According to r²SCAN, Al on the W site at the (114)[1$\bar{1}$0] symmetric tilt grain boundary in C11b WSi$_{2}$ (segregation site: most compressed W, boundary area per solute atom = 0.82 nm²) (remark: not checked against measurements) has a segregation energy relative to a substitutional site in bulk WSi$_{2}$ (negative = favorable segregation) of -0.63 eV.